{"compound": "NZP-type CaTi4(PO4)6", "method": "r2SCAN", "rms displacement at 298 K (O, c) [Å]": 0.108, "rms displacement at 298 K (O, perpendicular to c) [Å]": 0.104}
{"compound": "LiUO2(BO3)", "space_group": "P21/c", "method": "r2SCAN", "rms displacement at 298 K (B, a) [Å]": 0.095, "rms displacement at 298 K (B, b) [Å]": 0.082, "rms displacement at 298 K (B, c) [Å]": 0.072, "rms displacement at 298 K (O, a) [Å]": 0.115, "rms displacement at 298 K (O, b) [Å]": 0.103, "rms displacement at 298 K (O, c) [Å]": 0.104}
{"compound": "beta-HfMo2O8", "method": "r2SCAN", "highest polar longitudinal frequency [cm-1]": 1023}
{"compound": "PdSe2O5", "space_group": "C2/c", "method": "r2SCAN and r2SCAN+rVV10", "static dielectric constant": 7.0}